DFT results

We ran r²SCAN+rVV10 on KHgAuS2 in P2/c and found that its V/N is 25.7 Å³ per atom.